Calculated properties

compound  symmetry  system  measured  method  remark  result
ZrTi2PtSi4  Pm  +0.8% biaxial strain in the (001) plane  -  AM05  -  density of states within about 0.2 eV of the Fermi level 0.511 states/eV per atom
CSe2  Pbcn  at 6 GPa  -  rVV10  -  mean electron mass 0.56 m_e
C28H30O2S2  P-1  at 3 GPa  -  LDA  -  hole mass (harmonic mean over directions) 1.548 m_e
Cu₃MoS₄  Imm2  -  -  SevenNet-0 (machine-learned potential)  -  bulk modulus 32 GPa
Ga₃Hf₂  Cmcm  -  -  r²SCAN  -  density 10.64 g/cm³
Cu₃FeTa₄  Pmmm  on the lattice of Hf4FeCu3  -  PBEsol+DMFT  -  largest lasting moment of a d shell in the paramagnet 1.111 μB; largest instantaneous moment of a d shell 1.986 μB; mass enhancement of the quasiparticles 1.804
Al₂CoPd₂MnTi₂  P4̄m2  -  -  PET-OMat-S (machine-learned potential)  -  elastic constant C44 84.39 GPa; Poisson's ratio (Hill average) 0.326; longitudinal speed of sound in a polycrystal 5.805 km/s; transverse speed of sound in a polycrystal 2.950 km/s; elastic Debye temperature 409.9 K
ordered Hf₃Al₀.₅Ga₀.₅N  Amm2  -0.8% uniaxial strain along [001]  -  r²SCAN  -  lattice constant a 8.771 Å; lattice constant b 3.324 Å; lattice constant c 11.20 Å; density 12.17 g/cm³; mean distance to the nearest neighbour 2.349 Å; shortest distance from Hf to its first shell of neighbours 2.231 Å
Cr3Ir  Pm-3n  -  band gap = 0 eV (a metal, no gap)  r²SCAN  -  theoretical band gap 0.00 eV
InMnZr₂  P4/mmm  -  -  GGA-PBEsol  -  volume 18.6 Å³/atom
ordered Ba₀.₅Sr₀.₅Sc₂O₄  P3̄1m  -  -  r²SCAN  -  volume 16.7 Å³/atom
GaZnRuMn  F4̄3m  spins up-up-down-down  -  GGA-PBEsol  -  density of states within about 0.4 eV of the Fermi level 0.740 states/eV per atom; largest spin moment on one atom 2.791 μB; energy relative to the parallel start 209.6 meV per Mn atom
Au₂Pd₆V  C2/m  +1.5% shear strain between [001] and [010]  -  r²SCAN  -  mean distance to the nearest neighbour 2.736 Å; shortest distance from V to its first shell of neighbours 2.717 Å; longest distance from V to its first shell of neighbours 2.812 Å
ordered Hg₀.₈Cd₀.₂Se₀.₄Te₀.₆  R3m  -  -  r²SCAN  -  lattice constant a 4.540 Å; lattice constant c 55.49 Å; density 7.321 g/cm³; mean distance to the nearest neighbour 2.758 Å
Al₆AsN₅  P31m  -  -  r²SCAN  doubtful  hole mass (harmonic mean over directions) 1.723 m_e
Al₃Cu₇Ru₂  I4̄m2  +2% biaxial strain in the (001) plane  -  GGA-PBEsol  -  net moment 0.00 μB/atom